Computed values

[LDA] LaFeAl4 (Pmma, no. 51): D(E) averaged from about 0.4 eV below to about 0.4 eV above EF = 0.612 states/eV per atom
[PBEsol] Ni2InBi (P-6m2, no. 187): D(E) averaged from about 0.4 eV below to about 0.4 eV above EF = 0.633 states/eV per atom
[BLYP] Pd2Cu7Sn3 (Imm2, no. 44): D(E) averaged from about 0.4 eV below to about 0.4 eV above EF = 0.308 states/eV per atom
[HSE06] Ba2GaAl (R3m, no. 160): D(E) averaged from about 0.4 eV below to about 0.4 eV above EF = 0.621 states/eV per atom
[rev-vdW-DF2] Mg2Sc3Pd3 (P6_3/mcm, no. 193), Lu_Sc center, substitution level 1/12: D(E) averaged from about 0.4 eV below to about 0.4 eV above EF = 0.748 states/eV per atom
[PBEsol] V6MnIn (Pm-3, no. 200), Cu_Mn center, substitution level 1/4: D(E) averaged from about 0.4 eV below to about 0.4 eV above EF = 1.056 states/eV per atom
[SOGGA] Ti4AuSiN2 (P-6m2, no. 187), neutral Si_Au center, 32-atom supercell: D(E) averaged from about 0.4 eV below to about 0.4 eV above EF = 0.537 states/eV per atom
[WC] InTeS (Cmcm, no. 63), Bi_Te center, substitution level 1/12: D(E) averaged from about 0.4 eV below to about 0.4 eV above EF = 0.212 states/eV per atom
[r²SCAN+SOC] MoFeGa (P-62m, no. 189) (remark: doubtful: the average over energy may be far from the value at the Fermi level itself, and can even change the other way): D(E) averaged from about 0.4 eV below to about 0.4 eV above EF = 0.525 states/eV per atom
[PBEsol] WPt12 (Im-3): D(E) averaged from about 0.4 eV below to about 0.4 eV above EF = 1.067 states/eV per atom, G_VRH = 72.36 GPa, VRH-averaged elastic modulus E = 199.0 GPa, C11 = 367.3 GPa, C12 = 214.3 GPa, C44 = 69.73 GPa
[revTPSS] delta-AuSn: D(E) averaged from about 0.4 eV below to about 0.4 eV above EF = 0.345 states/eV per atom
[HSE06] Ti3IrO (Cmcm, no. 63): D(E) averaged from about 0.4 eV below to about 0.4 eV above EF = 0.454 states/eV per atom
[TPSS] NbO (Pm-3m): D(E) averaged from about 0.4 eV below to about 0.4 eV above EF = 0.407 states/eV per atom
[MS-B86bl] Sc2NbSi2 (P4/mbm, no. 127), Zr_Nb center, substitution level 1/6: D(E) averaged from about 0.4 eV below to about 0.4 eV above EF = 0.797 states/eV per atom
[TASK] Fe4Pt3Pd (P4/mmm): D(E) averaged from about 0.4 eV below to about 0.4 eV above EF = 0.565 states/eV per atom, degree of spin polarisation around EF = -58.89 %, maximum site-projected spin moment = 3.322 μB
[r²SCAN] Y2ZrN3 (I4/mmm, no. 139): D(E) averaged from about 0.4 eV below to about 0.4 eV above EF = 0.185 states/eV per atom
[MS0] MnFe2Ni3 (P4/mmm, no. 123), Au_Ni center (site 4 of 4), x_Au = 16.7%: D(E) averaged from about 0.4 eV below to about 0.4 eV above EF = 0.606 states/eV per atom, degree of spin polarisation around EF = -52.51 %, net magnetic moment of the simulation cell (spin only) = 22.84 μB, maximum site-projected spin moment = 3.723 μB
[LDA] Zr4MoGe3 (I4/mcm, no. 140): D(E) averaged from about 0.4 eV below to about 0.4 eV above EF = 0.650 states/eV per atom
[HSE03+SOC] ZrCuAl (P31m), neutral Zr vacancy, 27-atom cell: D(E) averaged from about 0.4 eV below to about 0.4 eV above EF = 0.474 states/eV per atom
[r²SCAN+SOC] Nb5Si3 (P63/mcm), W substituting for Si, 16.7% W: D(E) averaged from about 0.4 eV below to about 0.4 eV above EF = 0.711 states/eV per atom
[LDA] ScPt7 (Fm-3m), neutral Pt vacancy (next to 12 Pt), 32-atom cell: D(E) averaged from about 0.4 eV below to about 0.4 eV above EF = 1.046 states/eV per atom
[v2-sregTM] delta-Al3Ni2, Mg_Ni center, substitution level 1/12: D(E) averaged from about 0.4 eV below to about 0.4 eV above EF = 0.268 states/eV per atom
[LDA] Hf3InN2 (P6_3/mmc, no. 194), Bi_In center, substitution level 1/6: D(E) averaged from about 0.4 eV below to about 0.4 eV above EF = 0.351 states/eV per atom
[PBEsol] Sc5Fe2Cu (Fmmm, no. 69), Au_Cu center, substitution level 1/4: D(E) averaged from about 0.4 eV below to about 0.4 eV above EF = 1.104 states/eV per atom
[HSE06] WMo4Ge10 (Fmmm, no. 69): D(E) averaged from about 0.4 eV below to about 0.4 eV above EF = 0.118 states/eV per atom
[r²SCAN+SOC] Y5Zn2Bi (I4/mcm, no. 140), Li_Zn center, substitution level 1/8: D(E) averaged from about 0.4 eV below to about 0.4 eV above EF = 0.826 states/eV per atom
[HSE06+D3(BJ)] 2H-NbS2, Ge_Nb center, substitution level 1/8 (remark: doubtful: the cells may differ in a second way, such as a distortion that only some of them made, so their differences needn't come from the stated change): D(E) averaged from about 0.4 eV below to about 0.4 eV above EF = 0.402 states/eV per atom
[HSE06] CaPdZn11 (P-1, no. 2): D(E) averaged from about 0.4 eV below to about 0.4 eV above EF = 0.279 states/eV per atom
[PBEsol] rock-salt InSe (Fm-3m), W substituting for In, 1 in 16: D(E) averaged from about 0.4 eV below to about 0.4 eV above EF = 0.378 states/eV per atom
[BLYP] Pt3Si (Pnma): D(E) averaged from about 0.4 eV below to about 0.4 eV above EF = 0.308 states/eV per atom
[HSE03] B2 VRu, Mo_Ru center, substitution level 1/16: D(E) averaged from about 0.4 eV below to about 0.4 eV above EF = 0.906 states/eV per atom
[r²SCAN+rVV10] TaSi2 (P3_112, no. 151), Bi_Si center, substitution level 1/18: D(E) averaged from about 0.4 eV below to about 0.4 eV above EF = 0.289 states/eV per atom